At the r2SCAN+rVV10 level, Cs2TlInBr6 (space group Fm-3m) shows a volume of 38.0 A^3/atom. At the DFT-r2SCAN level, LaPdSn2 (space group P21/m) shows a volume of 25.4 A^3/atom. According to r2SCAN+rVV10, monoclinic As3Ba2Zn2 (space group C2/m) has a volume of 26.2 A^3/atom. According to DFT-r2SCAN, LuAg6O8Cl (space group Fm-3m) has a volume of 15.0 A^3/atom. According to r2SCAN+rVV10, trigonal CaLi2Sb2Sr (space group P-3m1) has a volume of 25.9 A^3/atom. According to DFT-r2SCAN, monoclinic Ag3LiNp2S6 (space group C2/m) has a volume of 20.9 A^3/atom. At the r2SCAN+U level, orthorhombic Cu4F7Tl (space group Immm) shows a volume of 13.3 A^3/atom. According to r2SCAN+rVV10, triclinic C18H14N4O3 (space group P-1) has a volume of 9.7 A^3/atom.